- Nb2CuCS2 in P3m1, neutral Cu-on-S antisite (6-fold site), 24-atom cell, from the pure elements: HSE06 (remark: doubtful: it includes the strain energy of another functional's geometry) E_f 3.0 eV
- Ta₃Ti₅C₄ in R3m, rhombohedral, neutral Ti vacancy (site 3 of 3), 24-atom cell, from the pure elements: SevenNet-0 (machine-learned potential) E_f 4.3 eV
- MnS₂ (manganese disulfide) in Pm, monoclinic, neutral S vacancy (site 2 of 4), 24-atom cell, Mn-rich: MACE-MPA-0 (machine-learned potential) (remark: doubtful: it includes the strain energy of another functional's geometry) E_f -0.1 eV
- La5Y3S8 in R-3m, neutral Y-on-La antisite (site 1 of 3), 32-atom cell, from the pure elements: PBEsol E_f 0.1 eV
- NbNiGe₂ in P4/nmm, tetragonal, neutral native Ni interstitial, 32-atom cell, from the pure elements: MACE-MPA-0 (machine-learned potential) E_f 0.7 eV
- SnHf₂S₄Se₂ in Cm, monoclinic, neutral native Se interstitial, 27-atom cell, from the pure elements: LDA (remark: doubtful: it includes the strain energy of another functional's geometry) E_f 1.0 eV
- Pt₅Ir₄ in I4/mmm, tetragonal, neutral Pt vacancy (next to 6 Ir and 6 Pt), 27-atom cell, Ir-rich: r2SCAN+D3(BJ) E_f 1.2 eV
- VW₃S₇Se in Pm, monoclinic, neutral S vacancy (site 1 of 7), 24-atom cell, from the pure elements: MACE-MPA-0 (machine-learned potential) (remark: doubtful: it includes the strain energy of another functional's geometry) E_f 2.3 eV
- NbFeF₆ in Fm3̄m, cubic, neutral Fe antisite on the Nb site, 32-atom cell, from the pure elements: r2SCAN (remark: doubtful: the run may have ended in a false, metastable or unconverged electronic or spin state) E_f 1.8 eV
- PbCs₂Cl₂At₂ in I4/mmm, tetragonal, neutral Cl vacancy, 35-atom cell, from the pure elements: PBEsol E_f 3.3 eV
- SnScY in P4/nmm, tetragonal, neutral Sn antisite on the Sc site, 24-atom cell, from the pure elements: r2SCAN E_f 0.3 eV
- Cr₃V₂ in I4/mmm, tetragonal, neutral Cr antisite on the vanadium site, 25-atom cell, V-rich: HSE06 (remark: doubtful: it includes the strain energy of another functional's geometry) E_f 0.4 eV